DFT results

r2SCAN gives Nd2MoO4(SeO3)2 (space group P-1) a bulk over shear modulus of 1.86, a longitudinal sound speed of 4.82 km/s, a transverse sound speed of 2.69 km/s, a mean sound speed of 3.00 km/s, a Debye temperature of 365 K and a minimum lattice thermal conductivity of 0.95 W/(m K).
r2SCAN gives monoclinic AgAl(SeO4)2 (space group No. 12) a bulk over shear modulus of 1.79, a longitudinal sound speed of 4.51 km/s, a transverse sound speed of 2.55 km/s, a mean sound speed of 2.84 km/s, a Debye temperature of 359 K and a minimum lattice thermal conductivity of 0.97 W/(m K).
r2SCAN+rVV10 gives triclinic C9H3F5O2 (space group No. 2) a bulk over shear modulus of 2.37, a longitudinal sound speed of 3.31 km/s, a transverse sound speed of 1.72 km/s, a mean sound speed of 1.92 km/s, a Debye temperature of 263 K and a minimum lattice thermal conductivity of 0.79 W/(m K).
r2SCAN gives orthorhombic SrCuF4 (space group No. 36) a bulk over shear modulus of 2.81, a longitudinal sound speed of 4.84 km/s, a transverse sound speed of 2.38 km/s, a mean sound speed of 2.67 km/s, a Debye temperature of 333 K and a minimum lattice thermal conductivity of 0.94 W/(m K).
r2SCAN gives cubic Pb2EuAl3O8 (space group No. 224) a bulk over shear modulus of 2.11, a longitudinal sound speed of 5.29 km/s, a transverse sound speed of 2.85 km/s, a mean sound speed of 3.18 km/s, a Debye temperature of 382 K and a minimum lattice thermal conductivity of 0.99 W/(m K).
r2SCAN gives Ba2Cu3 (space group R-3m) (remark: metallic, and in good metals electrons carry most of the heat) a bulk over shear modulus of 2.16, a longitudinal sound speed of 3.04 km/s, a transverse sound speed of 1.62 km/s, a mean sound speed of 1.81 km/s, a Debye temperature of 176 K and a minimum lattice thermal conductivity of 0.37 W/(m K).
r2SCAN gives CaPt2GaSi (space group P4/nmm) (remark: metallic, and in good metals electrons carry most of the heat) a bulk over shear modulus of 6.83, a longitudinal sound speed of 3.93 km/s, a transverse sound speed of 1.38 km/s, a mean sound speed of 1.56 km/s, a Debye temperature of 178 K and a minimum lattice thermal conductivity of 0.54 W/(m K).
r2SCAN+U predicts that monoclinic SrMn3O6 (space group No. 9) has a bulk over shear modulus of 2.12, a longitudinal sound speed of 5.99 km/s, a transverse sound speed of 3.22 km/s, a mean sound speed of 3.60 km/s, a Debye temperature of 465 K and a minimum lattice thermal conductivity of 1.3 W/(m K).
r2SCAN predicts that Ag4Au4Sb (space group I4/mmm) (remark: metallic, and in good metals electrons carry most of the heat) has a bulk over shear modulus of 5.67, a longitudinal sound speed of 3.21 km/s, a transverse sound speed of 1.21 km/s, a mean sound speed of 1.38 km/s, a Debye temperature of 156 K and a minimum lattice thermal conductivity of 0.45 W/(m K).
r2SCAN+rVV10 gives Y4Sb3S (space group Cmmm) (remark: metallic, and in good metals electrons carry most of the heat) a bulk over shear modulus of 1.57, a longitudinal sound speed of 4.80 km/s, a transverse sound speed of 2.82 km/s, a mean sound speed of 3.12 km/s, a Debye temperature of 308 K and a minimum lattice thermal conductivity of 0.64 W/(m K).
r2SCAN gives tetragonal Y2AlGe2 (space group No. 127) (remark: metallic, and in good metals electrons carry most of the heat) a bulk over shear modulus of 1.60, a longitudinal sound speed of 5.21 km/s, a transverse sound speed of 3.04 km/s, a mean sound speed of 3.37 km/s, a Debye temperature of 364 K and a minimum lattice thermal conductivity of 0.82 W/(m K).
r2SCAN gives Ca2Pt7AlSi3 (space group I-4m2) (remark: metallic, and in good metals electrons carry most of the heat) a bulk over shear modulus of 2.73, a longitudinal sound speed of 4.48 km/s, a transverse sound speed of 2.22 km/s, a mean sound speed of 2.49 km/s, a Debye temperature of 288 K and a minimum lattice thermal conductivity of 0.75 W/(m K).